We ran PBE+D3(BJ) on rock salt magnesium selenide and found that its directionally averaged hole effective mass (harmonic mean) is 0.357 m_e.

We ran PBEsol on Mg5S3Se2 (I-4m2, tetragonal) (remark: doubtful) and found that its directionally averaged hole effective mass (harmonic mean) is 1.150 m_e.

We ran LDA on RbInS2 (I-42d, tetragonal) and found that its directionally averaged hole effective mass (harmonic mean) is 0.745 m_e.

We ran r2SCAN on NaLiAg2In4S8 (C2) (+4.5% biaxial strain in the (001) plane, other dimensions held) and found that its directionally averaged hole effective mass (harmonic mean) is 0.732 m_e, its E_strained − E_unstrained is 29.76 meV atom⁻¹ and its half-trace of the in-plane stress tensor (compression negative) is 3.897 GPa.